Calculated properties

* the asymmetric 43.1° grain boundary (3 -15 5)/(13 -9 3) (Σ37) in bcc Mo: GGA-PBEsol (remark: not checked against measurements) GBE 2.28 J m-2